First-principles data

When La8Bi3AsTe4 [R-3m] is calculated with r2SCAN+rVV10, the average imaginary part of the interband relative permittivity (800–2500 nm) is 2.4. When YRuSb [Pnma] is calculated with r2SCAN, the average imaginary part of the interband relative permittivity (800–2500 nm) is 25. We ran r2SCAN on Au2GaAl6 [Immm] and found that its average imaginary part of the interband relative permittivity (800–2500 nm) is 23. We ran r2SCAN on Ni2Ru2Ir5 [P-1] and found that its average imaginary part of the interband relative permittivity (800–2500 nm) is 120. When RhIr4 [I4/m] is calculated with r2SCAN, the average imaginary part of the interband relative permittivity (800–2500 nm) is 56. When Pd2PtCu5 [I4/mmm] is calculated with r2SCAN, the average imaginary part of the interband relative permittivity (800–2500 nm) is 34. We ran r2SCAN on ZrPd3 [P6_3/mmc] and found that its average imaginary part of the interband relative permittivity (800–2500 nm) is 18. When ScZr6Co2 [Immm] is calculated with r2SCAN, the average imaginary part of the interband relative permittivity (800–2500 nm) is 51. We ran r2SCAN on Y3Sc2In3 [Immm] and found that its average imaginary part of the interband relative permittivity (800–2500 nm) is 29. We ran r2SCAN on Pd4Pt4Sn [I4/mmm] and found that its average imaginary part of the interband relative permittivity (800–2500 nm) is 53. When Mo2FeGaN [P4/mmm] is calculated with r2SCAN, the average imaginary part of the interband relative permittivity (800–2500 nm) is 37. When Ba2PdAg [Fm-3m] is calculated with r2SCAN, the average imaginary part of the interband relative permittivity (800–2500 nm) is 0.66.